First-principles data

Compound; Case; Method; Remark; sum of C atomic spin populations [electrons]; sum of F atomic spin populations [electrons]; sum of Si atomic spin populations [electrons]
zinc-blende carborundum; F substitutional on C, 3C structure, defect charge +2, electron spin 1/2, nearly C3v-symmetric; HSE06; probably depends on the cell's size; 0.17; 0.05; 0.78